Within EAM (force field), NiPdCoFe [Pmmm] is found to have a volume of 12.3 Å³ per atom. Sn<sub>2</sub>SSe<sub>2</sub>Te [P3m1] (at a pressure of 2 GPa) was studied in r2SCAN+D3(BJ)-ATM+SOC, where its density of states within about 0.2 eV of the Fermi level equals 0.443 states/eV per atom. Within HSE06@PBE, Zn<sub>5</sub>CdO<sub>6</sub> [Cm] ((010) biaxial strain, ε = -1.5%) is found to have a computed smallest direct gap of 2.083 eV. Within DFT-r2SCAN, TiWCN [R3m] is found to have a density of states within about 0.2 eV of the Fermi level of 0.316 states/eV per atom and a mean Fermi velocity of 6.419 10⁵ m/s. ordered Sn<sub>0.75</sub>Ge<sub>0.25</sub>O<sub>2</sub> [C2/m] (-4.5% [100] uniaxial strain, lateral dimensions fixed) was studied in DFT-PBE, where its mean electron mass equals 0.20 electron masses. Within DFT-HSE06, Mg<sub>2</sub>AsI [R3m] is found to have a computed smallest direct gap of 1.409 eV. Within HSE06@PBE, In<sub>2</sub>GeSiO<sub>7</sub> [Cm] ((001) biaxial strain, ε = +1.5%) is found to have a computed band gap of 4.13 eV. ZnCdMgTe<sub>3</sub> [P3m1] ((0001) biaxial strain, ε = +0.5%) was studied in DFT-PBEsol, where its hole mass (harmonic mean over directions) equals 0.210 m_e.